Computed values

According to r2SCAN, rhombohedral TaSiC2(11-20) (#160) (8.0 Å slab) has a vacuum work function of 4.2 eV.
According to rev-vdW-DF2, a sheet of CoCrS2Br2 (Pmm2) (2 layers) has a largest on-site spin moment of 2.765 Bohr magnetons.
According to PBEsol, orthorhombic HfSnSi2O8 (#42) (remark: doubtful: the cell and its end members may not have kept one structure) has a mixing energy relative to HfSiO4 and SnSiO4 in the Fmmm structure of -13.93 meV per atom.
According to PW91, an isolated sheet of Al6Se5S has an ionization energy of 6.0 eV.